Calculated properties

| compound | space group | case | theory | avg. NN distance r$_{NN}$ [Å] | film thickness measured between the outermost atomic centers [Å] | shortest interatomic contact [Å] |
|---|---|---|---|---|---|---|
| cesium lithium magnesium sulfide (CsLiMgS$_{2}$) | I$\bar{4}$m2, no. 119 | (100) slab, 4.2 Å film | DFT-HSE06 | 2.554 | 4.370 | 2.328 |
| Ba-Ag-Al compound BaAg$_{2}$Al | P6$_{3}$/mmc, no. 194 | (10$\bar{1}$0) slab, 7.9 Å film | DFT-r2SCAN | 2.857 | 6.371 | 2.675 |
| Ba$_{2}$N$_{2}$F | C2/c, no. 15 | (010) slab, 4.1 Å film | DFT-r2SCAN | 2.051 | 2.792 | 1.295 |
| Zr3TiAs4 | P3m1 | (11-20) surface, 5.6 Å film | DFT-r2SCAN | 2.550 | 4.207 | 2.430 |